{"compound": "amorphous mixed oxide of indium, gallium and zinc in the atomic proportions 1:4:1", "system": "In atom (with a share of the trapped electrons; neighbours O at 2.07, 2.19, 2.24 and 2.32 Å; nearest metal Ga at 2.61 Å; 3.93 Å from the defect) at interstitial H (charge -1; as a hydroxyl; nearest metals Ga at 2.3 Å, Ga at 2.4 Å, Ga at 2.6 Å, Ga at 2.7 Å and Ga at 2.8 Å)", "method": "HSE06 ΔSCF on r²SCAN geometries", "remark": "not checked against measurements; a learned potential made the glass; metals trap two of the electrons, and in HSE06 such forms are almost never as stable as charge +1; includes a lasting rearrangement of the glass; without the cell's charged background, about 0.2 eV higher per unit of positive charge", "core-electron binding energy shift ΔCEBE of In 3d from the In mean in the defect-free film [eV]": -0.63}
{"compound": "amorphous mixed oxide of indium, gallium and zinc in the atomic proportions 3:2:1", "system": "In atom (with a share of the trapped electrons; neighbours O at 2.20, 2.26, 2.28 and 2.36 Å; nearest metal In at 2.95 Å; 1.86 Å from the defect) at an O vacancy holding one H (charge -1; as H on metal; the missing O was bonded to 1 In, 1 Ga and 1 Zn; nearest metals In at 1.9 Å, Ga at 2.0 Å, Zn at 2.4 Å, In at 2.5 Å and Ga at 3.0 Å)", "method": "r²SCAN ΔSCF", "remark": "not checked against measurements; a learned potential made the glass; it may ionize in a larger cell; metals trap two of the electrons, and in HSE06 such forms are almost never as stable as charge +1; includes a lasting rearrangement of the glass; without the cell's charged background, about 0.2 eV higher per unit of positive charge", "core-electron binding energy shift ΔCEBE of In 3d from the In mean in the defect-free film [eV]": -0.42}
{"compound": "a-InGaO (In:Ga = 3:1)", "system": "In atom (with a share of the trapped electrons; neighbours O at 2.15, 2.15, 2.20, 2.28 and 2.33 Å; nearest metal In at 2.96 Å; 3.13 Å from the defect) at interstitial H (charge -1; as a hydroxyl; nearest metals Ga at 2.4 Å, In at 2.6 Å, In at 2.7 Å, In at 2.8 Å and In at 2.9 Å)", "method": "HSE06 ΔSCF on r²SCAN geometries", "remark": "not checked against measurements; a learned potential made the glass; metals trap two of the electrons, and in HSE06 such forms are almost never as stable as charge +1; includes a lasting rearrangement of the glass; without the cell's charged background, about 0.2 eV higher per unit of positive charge", "core-electron binding energy shift ΔCEBE of In 3d from the In mean in the defect-free film [eV]": -0.56}
{"compound": "amorphous In-Zn oxide (In:Zn = 2:1)", "system": "In atom (neighbours O at 2.08, 2.10, 2.11, 2.14 and 2.63 Å; H at 1.98 Å; nearest metal In at 3.31 Å; 1.98 Å from the defect) at an O vacancy holding two H (charge +2; as one H on metal and a hydroxyl; the missing O was bonded to 3 In and 1 Zn; nearest metals In at 2.1 Å, In at 2.1 Å, In at 2.6 Å, Zn at 2.9 Å and In at 3.2 Å)", "method": "LAK ΔSCF on r²SCAN geometries", "remark": "not checked against measurements; a learned potential made the glass; without the cell's charged background, about 0.2 eV higher per unit of positive charge", "core-electron binding energy shift ΔCEBE of In 3d from the In mean in the defect-free film [eV]": -0.20}
{"compound": "a-InZnO (In:Zn = 5:1)", "system": "In atom (neighbours O at 2.05, 2.07 and 2.18 Å; H at 1.86 and 1.88 Å; nearest metal In at 3.27 Å; 1.78 Å from the defect) at an O vacancy holding two H (charge 0; as two H on metals; the missing O was bonded to 3 In; nearest metals In at 1.8 Å, In at 2.2 Å, In at 2.3 Å, In at 3.1 Å and In at 3.3 Å)", "method": "r²SCAN ΔSCF", "remark": "not checked against measurements; a learned potential made the glass; includes a lasting rearrangement of the glass", "core-electron binding energy shift ΔCEBE of In 3d from the In mean in the defect-free film [eV]": -0.03}
{"compound": "a-InGaO (In:Ga = 1:1)", "system": "metal with a share of the trapped electrons at an O vacancy (charge 0)", "method": "HSE06 ΔSCF on r²SCAN geometries", "remark": "not checked against measurements; a learned potential made the glass; some sites may ionize in a larger cell; some sites aren't minima in HSE06; some sites include a lasting rearrangement of the glass", "In 3d XPS binding-energy shift from the element's average in the defect-free film (mean over 31 In-occupied sites) [eV]": -0.36, "In 3d XPS binding-energy shift from the element's average in the defect-free film (lowest of 31 sites occupied by In) [eV]": -0.96, "maximum ΔE_B(In 3d) over 31 In-occupied sites, referenced to the mean for In in the defect-free film [eV]": 0.18, "intersite spread in the chemical shift of the In 3d photoelectron binding energy (1σ, restricted to the 31 sites where that atom is In) [eV]": 0.29, "mean In 3d core-level binding-energy shift over the 4 sites bonded to 3 O (relative to the In mean in the defect-free film) [eV]": -0.19, "mean In 3d core-level binding-energy shift over the 20 sites bonded to 4 O (relative to the In mean in the defect-free film) [eV]": -0.34}
{"compound": "amorphous mixed oxide of indium, gallium and zinc in the atomic proportions 2:1:3", "system": "In atom (with a share of the trapped electrons; neighbours O at 2.16, 2.26, 2.33, 2.40 and 2.42 Å; nearest metal Zn at 2.77 Å; 3.04 Å from the defect) at interstitial H (charge -1; as a hydroxyl; nearest metals Zn at 2.2 Å, In at 2.4 Å, In at 2.6 Å, Zn at 2.7 Å and Zn at 2.8 Å)", "method": "r²SCAN ΔSCF", "remark": "not checked against measurements; a learned potential made the glass; it may ionize in a larger cell; metals trap two of the electrons, and in HSE06 such forms are almost never as stable as charge +1; without the cell's charged background, about 0.2 eV higher per unit of positive charge", "core-electron binding energy shift ΔCEBE of In 3d from the In mean in the defect-free film [eV]": -0.94}
{"compound": "amorphous mixed oxide of indium, gallium and zinc in the atomic proportions 1:1:2", "system": "In atom (with a share of the trapped electrons; neighbours O at 2.15, 2.25, 2.26, 2.26 and 2.47 Å; nearest metal Zn at 2.60 Å; 4.14 Å from the defect) at interstitial H (charge -1; as a hydroxyl; nearest metals Zn at 2.5 Å, Zn at 2.5 Å, Zn at 2.7 Å, Ga at 2.8 Å and In at 3.1 Å)", "method": "r²SCAN ΔSCF", "remark": "not checked against measurements; a learned potential made the glass; it may ionize in a larger cell; metals trap two of the electrons, and in HSE06 such forms are almost never as stable as charge +1; includes a lasting rearrangement of the glass; without the cell's charged background, about 0.2 eV higher per unit of positive charge", "core-electron binding energy shift ΔCEBE of In 3d from the In mean in the defect-free film [eV]": -0.91}